MVS gives NaCdAsO<sub>4</sub> in I-4 (fixed NaZnAsO<sub>4</sub> cell) a hole eff. mass (directional harmonic avg.) of 2.384 m_0. HLE16 predicts that Cd<sub>2</sub>ZnSSe<sub>2</sub> in Cmc2<sub>1</sub> has a hole eff. mass (directional harmonic avg.) of 0.514 m_0.